crystal  symmetry  system  method  result  measured
Cu2S  P43212  P substituting for S, 6.25% P  r²SCAN  length of lattice vector a 4.058 angstrom; c-axis lattice parameter 10.61 angstrom; average distance from the impurity site to the 6 nearest atoms 2.269 angstrom; relative variation of the volume per atom 0.060 %  -
ordered Ta1.5Nb0.5O5  Pm  -  LDA  length of lattice vector a 3.850 angstrom; b lattice parameter 3.807 angstrom; c-axis lattice parameter 12.90 angstrom; angle between the a and c axes of the conventional cell 90.10 °  -
NaCl-type SnSe  -  Ag-on-Sn substitution (AgSn), 1 out of 16  GGA-PBE  length of lattice vector a 6.025 angstrom; average distance from the impurity site to the 6 nearest atoms 2.956 angstrom; relative variation of the volume per atom -1.998 %  -
CdSnSb2  R3m  -  GGA-PBEsol  length of lattice vector a 4.622 angstrom; c-axis lattice parameter 22.27 angstrom; mass per unit volume 5.739 g/cm3; avg. NN distance rNN 2.782 angstrom; shortest interatomic distance 2.731 angstrom  -
NaBi  P4/mmm  -  GGA-PBEsol  length of lattice vector a 3.386 angstrom; c-axis lattice parameter 4.844 angstrom; mass per unit volume 6.935 g/cm3; avg. NN distance rNN 3.386 angstrom; shortest interatomic distance 3.386 angstrom  a = 4.9 Å (L1_0, face-centred tetragonal cell), density = 6.65 g/cm³ (X-ray)
Ga5AlN6  P3m1  P-on-N substitution (PN) (site 5 of 6), 1 out of 24  GGA-PBEsol  length of lattice vector a 3.201 angstrom; c-axis lattice parameter 15.62 angstrom; average distance from the impurity site to the 4 nearest atoms 2.184 angstrom; relative variation of the volume per atom 3.023 %  -
SrLaCuO4  I4mm  N-on-O substitution (NO) (next to 1 Cu and 1 La), doped with 12.5% nitrogen  GGA-PBEsol  length of lattice vector a 3.842 angstrom; c-axis lattice parameter 12.24 angstrom; average distance from the impurity site to the 2 nearest atoms 2.156 angstrom; relative variation of the volume per atom 0.022 %  -
ordered Hf0.5Zr0.5O2  Pc  N-on-O substitution (NO) (site 2 of 4), doped with 6.25% nitrogen  r²SCAN  length of lattice vector a 5.129 angstrom; b lattice parameter 5.219 angstrom; c-axis lattice parameter 5.299 angstrom; average distance from the impurity site to the 4 nearest atoms 2.242 angstrom; relative variation of the volume per atom 0.639 %  -